| formula | symmetry | case | functional | remark | result |
|---|---|---|---|---|---|
| Si7C3Ge4 | Imm2 | under an applied pressure of 2.5 GPa | LDA | - | mean density of states in a window of roughly ±0.4 eV centred on EF 0.108 states/eV per atom |
| Ba4As3 | I-43d | [001] axis strained uniaxially by -3% | GGA-PBE | - | mean density of states in a window of roughly ±0.4 eV centred on EF 0.641 states/eV per atom |
| YbC6 | P63/mmc | biaxially strained by -2.25% in the (0001) plane | PBE+D4 | - | mean density of states in a window of roughly ±0.4 eV centred on EF 0.196 states/eV per atom; strain energy 28.94 meV per atom; ⟨σ∥⟩ (tension positive) -21.00 GPa |
| Cs2AuAsI6 | P4/mmm | P4/mmm order with 33% unlike pairs | PW91 | - | mean density of states in a window of roughly ±0.4 eV centred on EF 0.208 states/eV per atom |
| Hf2Ti2AlN3 | P63/mmc | +1% biaxial strain in the (0001) plane | GGA-PBE | - | mean density of states in a window of roughly ±0.4 eV centred on EF 0.308 states/eV per atom; strain energy 2.877 meV per atom; ⟨σ∥⟩ (tension positive) 3.583 GPa |
| Hf4Ni7Ge6 | Im-3m | +1.6% [001] uniaxial strain, lateral dimensions fixed | r²SCAN | - | mean density of states in a window of roughly ±0.4 eV centred on EF 0.727 states/eV per atom; strain energy 2.610 meV per atom; longitudinal stress in uniaxial tension (+) or compression (−) 3.821 GPa |
| WMo3STe7 | Pm | - | r2SCAN+rVV10 | - | mean density of states in a window of roughly ±0.4 eV centred on EF 0.278 states/eV per atom |
| NiCu8Al3 | I-4m2 | on the lattice of NiCu8Sn3 | GGA-PBEsol | - | mean density of states in a window of roughly ±0.4 eV centred on EF 0.354 states/eV per atom |
| WMoSe2Te2 | Pm | [100] axis strained uniaxially by -1% | TPSS | - | mean density of states in a window of roughly ±0.4 eV centred on EF 0.291 states/eV per atom |
| HfZrN2 | Amm2 | - | GGA-PBE | - | mean density of states in a window of roughly ±0.4 eV centred on EF 0.251 states/eV per atom |
| Cs2LaTa2O8 | P4/mmm | - | GGA-PBE | doubtful: the average over energy may be far from the value at the Fermi level itself, and can even change the other way | mean density of states in a window of roughly ±0.4 eV centred on EF 0.379 states/eV per atom |
| Ba3HfSn2S9 | Cmmm | - | LDA | doubtful | mean density of states in a window of roughly ±0.4 eV centred on EF 0.261 states/eV per atom |
| Co2Ni3Si10 | R-3m | [0001] axis strained uniaxially by +1.5% | r²SCAN | - | mean density of states in a window of roughly ±0.4 eV centred on EF 0.161 states/eV per atom |
| Hf4CN3 | C2/m | initial space group C2/m, form 2 | r²SCAN | - | mean density of states in a window of roughly ±0.4 eV centred on EF 0.236 states/eV per atom; E − E(C2/m, form 1) -6.50 meV per atom |
| PdO8ICl | R3 | at the lattice parameters of NiO8ICl | rVV10 | doubtful | mean density of states in a window of roughly ±0.4 eV centred on EF 0.468 states/eV per atom |
| VTi3Si8 | Amm2 | at the lattice parameters of HfTi3Si8 | LDA | - | mean density of states in a window of roughly ±0.4 eV centred on EF 0.463 states/eV per atom |
| HfW2N3 | P2/m | - | GGA-PBE | doubtful: it relaxed to a cell whose proportions differ from the given one's by over 8% | mean density of states in a window of roughly ±0.4 eV centred on EF 0.534 states/eV per atom |
| Sc4Se3Te3 | Pm | - | r²SCAN | - | mean density of states in a window of roughly ±0.4 eV centred on EF 0.075 states/eV per atom |
| Cu6SeS5 | P3m1 | under an applied pressure of 3 GPa | PBE+D3(BJ) | - | mean density of states in a window of roughly ±0.4 eV centred on EF 0.320 states/eV per atom |
| ZrSn3Se8 | R-3m | - | GGA-PBEsol | doubtful | mean density of states in a window of roughly ±0.4 eV centred on EF 0.264 states/eV per atom |
| CaAgCoAs2 | I-4m2 | biaxially strained by -1.5% in the (001) plane | r²SCAN | - | mean density of states in a window of roughly ±0.4 eV centred on EF 0.472 states/eV per atom; largest single-site spin moment (m_max) 1.767 Bohr magnetons |
| hcp Ni | - | spin polarization neglected | GGA-PBEsol | doubtful | mean density of states in a window of roughly ±0.4 eV centred on EF 2.241 states/eV per atom |
| HfZrTiN3 | P-3m1 | P-3m1 order with 33% unlike pairs | GGA-PBE | - | mean density of states in a window of roughly ±0.4 eV centred on EF 0.337 states/eV per atom |
| Ti2SSe3 | P3m1 | at the lattice parameters of Mo2SSe3 | rev-vdW-DF2 | - | mean density of states in a window of roughly ±0.4 eV centred on EF 0.468 states/eV per atom |
| CrTiCN | Cm | biaxially strained by +3.6% in the (001) plane | LDA | - | mean density of states in a window of roughly ±0.4 eV centred on EF 0.504 states/eV per atom; largest single-site spin moment (m_max) 1.676 Bohr magnetons |
| NbWMo2S8 | Pmm2 | -3% biaxial strain in the (010) plane | r²SCAN | - | mean density of states in a window of roughly ±0.4 eV centred on EF 0.225 states/eV per atom |
| PbSi5C5Sn | P3m1 | under an applied pressure of 1 GPa | LDA | doubtful | mean density of states in a window of roughly ±0.4 eV centred on EF 0.125 states/eV per atom |
| TaWMo2As4 | Pmm2 | - | r²SCAN | - | mean density of states in a window of roughly ±0.4 eV centred on EF 0.482 states/eV per atom |
| CaPtGa | Pnma | [100] axis strained uniaxially by -2% | GGA-PBEsol | - | mean density of states in a window of roughly ±0.4 eV centred on EF 0.515 states/eV per atom; strain energy 2.044 meV per atom; longitudinal stress in uniaxial tension (+) or compression (−) -1.694 GPa |
| MnFe2Pd4Ni5 | P4mm | biaxially strained by -3.6% in the (110) plane | GGA-PBEsol | - | mean density of states in a window of roughly ±0.4 eV centred on EF 0.859 states/eV per atom; spin polarization around the Fermi energy -38.05 %; largest single-site spin moment (m_max) 3.432 Bohr magnetons; ⟨σ∥⟩ (tension positive) -13.80 GPa |
| Zr2CN | P-3m1 | - | GGA-PBE | - | mean density of states in a window of roughly ±0.4 eV centred on EF 0.236 states/eV per atom |
| SnTaSe2Te2 | Cm | - | r2SCAN+D3(BJ) | doubtful: the average over energy may be far from the value at the Fermi level itself, and can even change the other way | mean density of states in a window of roughly ±0.4 eV centred on EF 0.508 states/eV per atom |